Calculated properties

According to rVV10, AlSiTe3 (C2/m) (+1% biaxial strain in the (001) plane) has an atomic volume of 30.5 Å3/atom. According to MACE-MPA-0 (machine-learned potential), Y2CuZnSb2O2 (P-4m2) (remark: without LO-TO splitting) has a highest Γ-point phonon frequency of 456 1/cm. At the HSE06+D3(BJ) level, ZnAs$_{2}$Te (R3m) shows a calculated direct band gap of 1.053 eV. According to DFT (r2SCAN), TiNb$_{2}$MoN$_{4}$ (P3m1) has an atomic volume of 10.4 Å3/atom. At the DFT-PBEsol level, RbLi2As (R3m) shows a lowest zone-center optical phonon frequency (negative if imaginary) of 43.45 1/cm, a lattice thermal conductivity (κ$_{xx}$ + κ$_{yy}$ + κ$_{zz}$)/3 at 300 K of 2.126 W/(m·K), a phonon thermal conductivity κ$_{ph}$ in the plane normal to c at 300 K of 2.392 W/(m·K) and an isotopically pure lattice thermal conductivity κ$_{pure}$ at 300 K, averaged over x, y and z of 2.147 W/(m·K). According to WC, Ag$_{4}$CuIn (P3m1) has a DOS within ~0.2 eV of E$_{F}$ of 0.263 states/eV per atom. According to vdW-DF2, Co$_{3}$Ga$_{2}$Ge (Cmmm) has a DOS within ~0.2 eV of E$_{F}$ of 0.556 states/eV per atom, a DOS spin polarization near E$_{F}$ of 31.55 % and a largest local spin magnetic moment μ$_{spin}$ of 0.585 Bohr magnetons. At the DFT-PBEsol level, Al$_{3}$PAsSb (C222$_{1}$) shows a longitudinal sound speed in the polycrystalline material of 5.760 km s⁻¹, a polycrystalline transverse sound velocity of 3.219 km s⁻¹ and a Debye temperature derived from elastic moduli of 370.3 K. According to PET-OMat-S (machine-learned potential), CuInBi (P63mc) has a C$_{44}$ of 17.21 GPa, a ν$_{VRH}$ of 0.373, a longitudinal sound speed in the polycrystalline material of 2.843 km s⁻¹, a polycrystalline transverse sound velocity of 1.278 km s⁻¹ and a Debye temperature derived from elastic moduli of 147.3 K. At the rMS-RPBEl level, LaAgOSe (P4/nmm) (remark: doubtful: it includes the strain energy of another functional's geometry) shows a formation energy per atom of -1.95 eV atom⁻¹. At the hybrid DFT (HSE06) level, SnPbCd$_{2}$SeTe$_{3}$ (Pm) shows a calculated E$_{gap}$ of 1.15 eV. At the DFT-PBEsol level, ordered Mg$_{0.5}$Cd$_{0.5}$Te (R3m) (-2% uniaxial strain along [0001]) shows a strain-induced change in total energy of 1.935 meV atom⁻¹ and a stress along the uniaxial loading direction (positive for tension) of -0.884 GPa. At the r2SCAN+rVV10 level, Mo$_{3}$SnS$_{7}$Te (P3m1) shows a DOS within ~0.4 eV of E$_{F}$ of 0.081 states/eV per atom. At the DFT-PBEsol level, AcSBr (P4/nmm) shows a static relative permittivity of 12.3. At the hybrid DFT (HSE06) level, RuPSe (P2$_{1}$/c) (+2.25% biaxial strain in the (001) plane, other dimensions held) shows a calculated E$_{gap}$ of 1.06 eV. According to MN15, GeSi3 (P-4m2) (+3% shear strain between [100] and [001]) has a calculated E$_{gap}$ of 1.89 eV.